DFT results

| compound | symmetry | system | lab value | functional | result |
|---|---|---|---|---|---|
| Sn3Si7 | Cm, No. 8 | - | - | GFN1-xTB (tight binding) | atomic volume 24.6 Å3/atom |
| ZrWNbC3 | P3m1, No. 156 | - | - | MACE-MPA-0 (machine-learned potential) | atomic volume 11.5 Å3/atom |
| CdS (cadmium sulfide) | R-3m, No. 166 | - | CdS (P63mc): band gap = 2.4 eV (bulk) | rev-vdW-DF2 | calculated energy gap 0.63 eV |
| C14H10N4S4 | C2/m | -3.6% uniaxial strain along [001] | - | DFT-LDA | N(E) within ~0.4 eV of EF 0.172 states/eV per atom |